Simulation summary

DFT-PBEsol predicts that CCr2Cu in Pmmn, no. 59 has a volumetric mass density of 7.284 g/cm^3, a mean nearest-neighbor separation of 2.032 angstrom, a cell parameter a of 2.727 angstrom, a unit-cell edge length b of 3.881 angstrom, a lattice parameter c of 7.734 angstrom and a mean bond length at the C site for 6-fold coordination of 1.923 angstrom.
hybrid DFT (HSE06) predicts that a neutral In-on-Ti antisite in Ti2Ir2In in P4/mbm (30-atom cell, from the pure elements) (remark: doubtful: it includes the strain energy of another functional's geometry) has a defect formation enthalpy ΔHf of 1.85 eV.
DFT (LDA) predicts that a neutral phosphorus interstitial (P_i) in AlIn5P6 in C2, no. 5 (supercell of 36 atoms) has a net μ_spin per cell of 0.972 μ_B and a largest local magnetic moment (spin contribution) of 0.489 μ_B.
hybrid DFT (HSE06) gives Cd2SSe3Te2Zn4 in Cm, no. 8 a volume per atom of 26.3 Å3/atom.
PET-MAD-S 1.6+D3(BJ) (machine-learned potential) predicts that Li2ZnSiSeSTe2 in P1 has a S-wave velocity of the polycrystalline material of 2.161 km s⁻¹ and a Debye characteristic temperature from elastic data of 249.6 K.
PET-OMAD-S (machine-learned potential) gives the (010) surface plane of Pb3S2Sn2Te3 in Cm, no. 8 (4.4 Å thick film) a surface formation energy of 0.24 J/m^2.
r²SCAN+SOC gives antimony substituting for germanium (Sb_Ge) (5-fold site) in Ge3LaNi in I4mm, no. 107 (1 out of 15) a density of electronic states g(E) within roughly 0.4 eV on either side of the Fermi level of 0.264 states/eV per atom.
DFT-PBEsol predicts that the (11-20) surface plane of Al2NiPtTi2 in P-6m2, no. 187 (4.3 Å thick film) has a density of electronic states g(E) within roughly 0.2 eV on either side of the Fermi level of 1.162 states/eV per atom.
DFT (LDA) gives the (101) surface plane of Ru2Ti3 in P4/mmm, no. 123 (11.9 Å thick film) (remark: doubtful: it includes the strain energy of another functional's geometry) a surface formation energy of 3.21 J/m^2.
DFT (r2SCAN) predicts that Ga substituting for Al in InAlAsSb in R3m (1 in 7) has a cell parameter a of 4.344 angstrom, a lattice parameter c of 21.20 angstrom, an average distance from the impurity site to the 4 nearest atoms of 2.603 angstrom and a per-atom volume change ΔV/V0 of -0.112 %.
DFT-PBEsol predicts that a neutral titanium monovacancy (V_Ti) in Mo3Ti in Cmmm, no. 65 (36-atom supercell, Mo-rich conditions) has a defect formation enthalpy ΔHf of 2.85 eV.
r²SCAN+D3(BJ) predicts that a two-dimensional crystal of 1T-HfS2 in P-3m1, no. 164 (1L) has a CBM depth below vacuum of 5.04 eV.